InGaAsBi (P3m1), using the InGaPBi cell parameters
functional: AM05
frequency of the lowest Γ-point optical mode (negative values denote imaginary frequencies): 29.58 cm-1

MgLi2SnTe4 (I-4), at 1 GPa
functional: HSE06 hybrid DFT
unit cell dimension a: 6.392 Å
lattice parameter c: 12.41 Å
ρ: 4.369 g cm⁻³
mean NN distance: 2.719 Å
minimum first-shell coordination distance d_min of Li: 2.696 Å
longest center-to-vertex distance in the Li coordination polyhedron: 2.756 Å

Ba2EuCaMg2 (I4/mmm)
functional: DFT (PBEsol)
remark: not the ground state
unit cell dimension a: 5.953 Å
lattice parameter c: 26.75 Å
ρ: 3.611 g cm⁻³
mean NN distance: 3.621 Å

Na2LiTaS4 (P-42m), +2% uniaxial strain along [100], other dimensions held
functional: DFT (PBEsol)
strain energy: 1.071 meV/atom
stress along the uniaxial loading direction (positive for tension): 0.472 GPa

Ba2SrMg (Cmmm)
functional: r2SCAN meta-GGA
unit cell dimension a: 6.263 Å
cell length b: 6.265 Å
lattice parameter c: 10.59 Å
ρ: 3.090 g cm⁻³
mean NN distance: 3.926 Å
mean bond length at the Ba site for 13-fold coordination: 4.221 Å

CsAgAsCl6 (C2)
functional: DFT (PBEsol)
remark: doubtful: the average over energy may be far from the value at the Fermi level itself, and can even change the other way
average DOS within approximately ±0.2 eV of the Fermi level: 0.573 states/eV per atom

ordered Hf0.75Ti0.25O2 (C2/m), using the Hf3ZrO8 cell parameters
functional: HSE06 hybrid DFT
frequency of the lowest Γ-point optical mode (negative values denote imaginary frequencies): -122.6 cm-1

RhGaS (Pmn2_1)
functional: HISS
theoretical Eg: 1.03 eV